Crystal, Space group, Theory, Remark, Result
AlSeF, "C2/m, #12", rVV10, without LO-TO splitting, top optical phonon 682 cm⁻¹
ScK2RbCl6, "R-3, #148", HSE06, -, calculated band gap 5.8 eV